Simulation summary

1. GaSc$_{6}$N$_{7}$ (#12), C$_{\mathrm{N}}$ (site 4 of 4), 1 in every 21 substituted: rev-vdW-DF2 (remark: doubtful: it includes the strain energy of another functional's geometry) substitution energy 4.2 eV